ωB97X-D3(BJ) run on gaseous CoO⁺, quintet, cation of: cobalt monoxide finished: Hirshfeld charge of the cobalt atom = 1.05 e, Hirshfeld charge of the oxygen atom = -0.05 e, Hirshfeld spin population on the Co atom = 2.71, Hirshfeld spin population on the O atom = 1.29
ωB97M(2)//PBE0-D3(BJ) run on gas-phase reaction InH2Et → InH + C2H6 (remark: not checked against measurements) finished: one-step activation enthalpy at 298 K = 240.2 kJ mol⁻¹
ωB97X-D3(BJ) run on gas-phase silyl group transfer between AlH(CH₃)₂ and SiHCl₃ producing AlH(SiCl₃)(CH₃) and CH₄ finished: d(Al–Si) of the new bond in the first product = 2.44 Å, Mayer bond order between the newly bonded Al and Si atoms in the first product = 0.82, Hirshfeld atomic charge of aluminum in product 1 = 0.49 e, r(H–C) for the bond formed in the second product = 1.10 Å, Mayer bond order between the newly bonded H and C atoms in the second product = 1.00
r2SCAN run on Cl substituting for Ni at the Σ9 (221)[1-10] symmetric tilt grain boundary in CsCl-type NiAl, substituting on the most open Ni site, one solute atom per 0.74 nm² (remark: not checked against measurements) finished: energy of the segregated solute minus that of the solute on a substitutional site in bulk NiAl = -1.14 eV
optB86b-vdW on r2SCAN geometries run on scandium trialuminide (Al₃Sc) (space group Pm-3m), palladium diffusion via vacancies, Al-site substitutional–vacancy pair, vacancy also on the Al site (remark: the same calculation in r2SCAN missed its lab check) finished: activation energy of diffusion at a fixed vacancy concentration = 1.42 eV
r2SCAN+rVV10 with PBEsol's Born charges and ε∞ run on anatase TiO2 with 1 Lu for Ti and 1 Ta for Ti in 8 formula units, lowest arrangement found, stress-free, space group P2, the ideal anatase cell's axes a ≤ b, single domain at 0 K and fixed strain (remark: this method missed its lab check; functionals disagree on whether it's polar; seems to include a switch that may be irreversible; the cell is polar, so this may be a frozen ferroelectric's response; its symmetry isn't settled) finished: ΔD/(ε0 ΔE) along b between E = ±1 MV/cm = 102, ΔPb at 1 MV/cm (stiffer polarity) = 5.23 μC cm⁻², charged energy density for a b-axis field of 1 MV/cm with the dielectrically stiffer polarity = 2.54 J/cm³, field-induced polarization at 1 MV/cm along b in the softer sense = 12.73 μC cm⁻², charged energy density for a b-axis field of 1 MV/cm with the dielectrically softer polarity = 2.93 J/cm³
a collision-limit estimate on PBE0-D3(BJ) run on gas-phase reaction ReH(CO)5 → ReH(CO)4 + CO (remark: not checked against measurements) finished: log10 k∞ (s⁻¹), upper bound, 200 °C = -3.8, log10 k∞ (s⁻¹), upper bound, 300 °C = 0.2, log10 k∞ (s⁻¹), upper bound, 400 °C = 2.9
ωB97M-V/C-PCM//B3LYP-D4 run on aqueous etch step in which acetic acid breaks the In-O bond of the In₂O₃ model cluster In(OH)₂(H₂O)-OIn(OH)₂(H₂O), 3 additional explicit water molecules, 1 M etchant, pathway in which the metal first binds the incoming group (remark: this method missed its lab check; the change with temperature is unreliable; the metal has fewer neighbors than in many solids, so may react far more easily than its film; the metal may hold too few waters; ωB97M-V's barriers on metals are below measured ones; forms with a further bridge, which can be much lower, were left out) finished: lg(k/s⁻¹) per bond from Eyring theory at 80 °C and c(etchant) = 1 mol/L = 6.3
HISS run on SiO2 on Si(001) (model 3), Si dangling bond (backed by three Si, a model of the Pb1 centre) with added F near the interface, 1.1 Å into the Si from interface 1 (remark: one site in one model; shallow levels aren't counted; a lower structure may be missing) finished: stable charge state throughout the Si band gap = 0.00 e
PBEsol ΔSCF on r2SCAN+rVV10 geometries run on surface-hydroxylated anatase TiO₂(001) (4.7 OH_t/nm²), C atom (in C6H19N2Si, which has no bond to the surface; bonded to 3 H and Si; C-Si 1.86 Å) of reacted SiMe2(NMe2)2 (turned into C6H19N2Si (with H from the slab, with no bond to the surface)), adsorbate coverage of 0.78 per nm² (remark: its lab check passed, but had no case like this; the real surface's full reconstruction is left out; other products may be lower) finished: C 1s core ionization energy (relative to the vacuum level of the surface with no adsorbate, calibrated using one experimental peak) = 291.00 eV
r2SCAN run on beta-Ga2O3 (space group C2/m), Si on Ga's site next to interstitial O, charge -1, on the Ga site with 4 O at 1.84 to 1.87 Å, atom: Si with 5 O at 1.70 to 1.78 Å, part of the defect finished: Si Bader charge q (ground state) = 3.22 e
PBEsol run on CsHg₂ (space group Imma), crystal structure from r²SCAN, cell edges a, b, c in order of increasing length finished: ballistic conductance per unit area across the (001) plane = 0.241 ×10¹⁵ S/m², ballistic conductance per unit area across the (100) plane = 0.311 ×10¹⁵ S/m², ballistic conductance per unit area across the (010) plane = 0.244 ×10¹⁵ S/m², ballistic conductance per unit area across the (110) plane = 0.296 ×10¹⁵ S/m², ballistic conductance per unit area across the (101) plane = 0.279 ×10¹⁵ S/m², ballistic conductance per unit area across the (011) plane = 0.244 ×10¹⁵ S/m²
r2SCAN+rVV10//rev-vdW-DF2 run on elementary step NH₃* + Cl* → NH₂* + HCl* on Al/Ir-terminated IrAl(110) (remark: not checked against measurements) finished: surface reaction energy ΔE, each adsorbate in its own cell = 1.33 eV
DD-PBE0 run on N_O defect in amorphous InGaZnO₄, O site with Zn–O = 1.91 Å and In–O = 2.09, 2.18, 2.27 Å before defect formation (remark: a learned potential made the glass; not checked against measurements, and a related check on crystals missed; one site in one model) finished: (+/−) level's depth below the conduction band minimum = 1.91 eV, (+/−) level relative to the valence band maximum = 1.69 eV
ωB97X-D3(BJ) run on gaseous Ge(NH2)2, name: diamidogermanium finished: ZPVE = 1.388 eV, lowest harmonic vibrational wavenumber = 260 1/cm, max. harmonic vib. freq. = 3713 1/cm
LDA run on Hf₀.₅Zr₀.₅O₂ (polar orthorhombic Pca2₁) doped with Sr on 6.25% of the cation sublattice and charge-balanced by vacancies on 3.12% of O sites, zero stress, single Hf₁₅Zr₁₅Sr₂O₆₂ SQS, lowest-energy unconstrained switching path found, 32 f.u. reversed (remark: not checked against measurements) finished: energy barrier to polarisation reversal, ΔEb = 23.1 meV per formula unit
ωB97M-V//r2SCAN+rVV10 run on HF on amorphous Al₂O₃ with 7.2 OH/nm², coverage 0.90 per nm², reacted: split into F (on Al) and H (on O), 1 F-H bond opened (remark: not checked against measurements; one small patch, and a learned potential made the glass; the surface is metastable, as it has a lower form; other products may be lower) finished: energy of reactive adsorption from the gas phase, negative for exothermic adsorption = -1.04 eV
r2SCAN+rVV10 run on bare W(110), reaction [CH2O]* + Mo(NtBu)2(NMe2)2 → NMe2* + [CH2O]Mo(NtBu)2(NMe2)* (Mo(NtBu)2(NMe2)2 = bis(tert-butylimido)bis(dimethylamido)molybdenum) at a full inhibitor layer of trimethoxy(propyl)silane (bound by Si(nPr)(OMe)3 → SiC5H13O2* + CH2O* + ½ H2; 2.0 per nm²), less one molecule per cell,, 1.48 nm² cell (remark: an unconfirmed saddle; the reference layer relaxed to a lower form) finished: qB(reacting W, TS) from Bader charge analysis = 0.39 e, qB(reacting O, TS) from Bader charge analysis = -1.16 e, qB(reacting Mo, TS) from Bader charge analysis = 2.26 e, qB(reacting N, TS) from Bader charge analysis = -1.16 e
optB88-vdW//r2SCAN+rVV10 run on clean Cu(111), reaction Hf(NMe2)4 → C8H23HfN4* + H* (by C-H scission; Hf(NMe2)4 = tetrakis(dimethylamido)hafnium) at a full inhibitor layer of butyl(dimethylamino)dimethylsilane (bound by SiMe2(nBu)(NMe2) → SiC8H20N* + ½ H2; 1.3 per nm²), supercell area of 1.48 nm² (remark: not checked against measurements) finished: apparent barrier (transition state vs. separated reactants) = 0.31 eV, transition-state energy relative to the adsorbed state = 1.40 eV, reaction energy before product desorption, relative to the separated reactants = 0.03 eV
r2SCAN ΔSCF on r2SCAN+rVV10 geometries run on (0001) face of beta-Si₃N₄ bearing 6.0 NH₂ and 6.0 NH species per square nanometre, N atom (in H7HfIN3Si; bonded to 2 H and Hf; accepting an H bond from N; one of 2 alike) of the adsorbed product of the step Hf-N-H* + SiH2I2 → Hf-N-SiH2I* + HI (earlier: HfCl4 binds at N-H and loses Cl as HCl, then NH3 replaces the grafted group's Cl with NH2, releasing HCl (three times)), adsorbate coverage of 0.67 per nm² (remark: its lab check passed, but had no case like this; the product may have lower forms) finished: N 1s core ionization energy (relative to the vacuum level of the surface with no adsorbate, calibrated using one experimental peak) = 400.78 eV, N 1s CLS relative to the substrate component = 0.36 eV, N 1s CLS in the initial-state approximation, relative to the substrate peak = -0.30 eV, final-state component of the N 1s CLS (referenced to the substrate line) = 0.66 eV
RPBE//r2SCAN+rVV10 run on α-cristobalite SiO2(101) with 4.9 single silanols per nm², reaction O-Mo(NtBu)2(NMe2)* + H2O → O-Mo(NtBu)2(OH)* + HNMe2 (co-reactant's ligand exchange; following O-H* + Mo(NtBu)2(NMe2)2 → O-Mo(NtBu)2(NMe2)* + HNMe2; the grafted Mo is bonded to one O of the surface), 1.63 nm² cell (remark: not checked against measurements) finished: binding energy before reaction (negative if bound) = -0.29 eV, ΔE_rxn from the separated reactants to the separated products = -0.08 eV, reaction energy for the lowest-energy site found, between separated reactants and separated products = -0.32 eV, product-complex energy relative to the separated reactants (products adsorbed, not yet desorbed) = -0.09 eV, desorption energy of the volatile product = 0.01 eV
B2GP-PLYP-D3(BJ)//ωB97X-D3(BJ) run on I-loss channel forming SiFI₂⁻ in DEA to gaseous SiFI₃ (remark: not checked against measurements) finished: thermochemical onset at 0 K = -0.05 eV
LAK on r2SCAN geometries run on amorphous InZnO_x (In/Zn = 1/2), O atom (bonded to 3 In and 1 Zn; 2.71 Å from the defect) at an O vacancy (charge 0; the missing O was bonded to 4 In; nearest metals In at 1.7 Å, In at 1.8 Å, In at 2.5 Å, Zn at 2.9 Å and In at 2.9 Å) (remark: such values missed their lab check; a learned potential made the glass; includes a lasting rearrangement of the glass) finished: nuclear quadrupole coupling constant C_Q of ¹⁷O = 2.61 MHz
HSE06 run on an O vacancy with added 2 Cl near the interface of amorphous Al2O3 on amorphous InGaZnO4, 0.6 Å into the amorphous Al2O3 from interface 1 (remark: one site in one model; a lower structure may be missing; not checked against measurements) finished: DFT reaction energy of passivation against Cl₂ molecules, EF at mid-gap in amorphous InGaZnO₄ (negative values exothermic) = 1.41 eV, passivation reaction energy (negative if exothermic) from 2 HCl, releasing H₂, Fermi level at mid-gap of amorphous InGaZnO₄ = 3.37 eV
r2SCAN run on amorphous indium gallium zinc oxide with an atomic ratio of In:Ga:Zn = 1:3:2, O atom (neighbours Ga at 1.78 Å (which has 3 O), Ga at 1.90 Å (5 O), In at 2.35 Å (5 O); 3.76 Å from the defect) at an O vacancy holding one H (charge 0; as H on metal; the missing O was bonded to 1 In, 1 Ga and 1 Zn; nearest metals Zn at 1.9 Å, In at 2.2 Å, Ga at 2.9 Å, Zn at 3.3 Å and Zn at 3.7 Å) (remark: not checked against measurements; a learned potential made the glass; this form is never the stable one in HSE06) finished: ¹⁷O a_iso = -17.0 MHz, oxygen-17 principal hyperfine parameter A of smallest magnitude = -6.1 MHz, ¹⁷O hyperfine tensor eigenvalue of second-largest magnitude = -6.6 MHz, oxygen-17 principal hyperfine parameter A of largest magnitude = -38.2 MHz
ωB97M-V/SMD//B3LYP-D4 with no outer waters run on aqueous CH4N5⁺, singlet, protonated at ring N ×2; ligand, in any protonation state: 5-aminotetrazolate finished: highest occupied MO energy = -10.474 eV, E(LUMO) (may correspond to a diffuse state) = 1.060 eV, solvation energy ΔE_solv in implicit solvent = -314.3 kJ mol⁻¹, dipole moment μ about the centre of mass = 8.28 D
r2SCAN run on monoclinic P21/c phase of HfO₂ with 1.56% of the O atoms removed for charge compensation and 6.25% of the cations replaced by Al, layer by layer, in adjacent cation planes normal to the b axis of the ferroelectric phase, fully relaxed Hf₃₀Al₂O₆₃ supercell (remark: not checked against measurements) finished: smallest of the three pseudocubic lattice parameters = 5.101 Å, intermediate pseudo-cubic cell parameter = 5.153 Å, longest pseudocubic lattice parameter = 5.303 Å
LDA on r2SCAN geometries run on BN (space group P63mc), extrinsic stacking fault on (0001) (remark: not checked against measurements) finished: fault energy per unit area = -330 mJ/m²
r2SCAN-D4//ωB97X-D3(BJ) run on gas-phase dissociative ionization e⁻ + Ti(allyl)Cl3 → Ti(allyl)Cl2⁺ + Cl + 2 e⁻ (remark: not checked against measurements) finished: thermochemical onset at 0 K = 11.17 eV
PBEsol on r2SCAN+rVV10 geometries run on 180-degree domain wall lying in the (100) plane of tetragonal PbTi₀.₈₃₃Zr₀.₁₆₇O₃, a random 180-site arrangement, no configurational averaging (remark: not checked against measurements; the walls aren't all flat) finished: DW energy = 165 mJ/m², mean DW migration barrier, planar wall, per step = 78 mJ/m²
HSE06 ΔSCF on r2SCAN+rVV10 geometries run on bare Si(100), with buckled dimers (p(2×2)), C atom (bonded to H and 2 O, and to Si of the surface) of intact adsorbed HCOOH, coverage 0.85 per nm² (remark: at best metastable, as a reacted form is lower) finished: C 1s core ionization energy (relative to the vacuum level of the surface with no adsorbate, calibrated using one experimental peak) = 291.47 eV
PBE0-D3(BJ) run on gas-phase reaction Mo(NH2)6 → Mo(NH2)5 + NH2 (remark: not checked against measurements) finished: reaction enthalpy for bond cleavage at 298 K = 147.5 kJ mol⁻¹, entropy of reaction, ΔS_rxn (T = 298 K, P = 1 bar) = 206 J/(mol K)